RPBE gives an O dangling bond (backed by two Al) near the interface of amorphous Al₂O₃ on monolayer MoS₂ (1.7 Å into the amorphous Al2O3 from interface 1, total charge 0, reaction: O-H + H′2 → O-H′ + HH′) (remark: one path at one site in one model; an end point may not be fully relaxed; more than one step, with one saddle converged; not checked against measurements) an energy of the transition state relative to the neutral passivated site alone and H2 in the gas of 1.49 eV.

RPBE predicts that a Ge dangling bond (backed by two Ge and one O) near the interface of Al2O3 on Ge(001) (0.3 Å into the Ge from interface 2, the lower (001) face of Ge against Al2O3, total charge 0, reaction: Ge-H + H′2 → Ge-H′ + HH′) (remark: one path at one site in one model; more than one step, with one saddle converged; not checked against measurements) has an energy of the transition state relative to the neutral passivated site alone and H2 in the gas of 2.26 eV.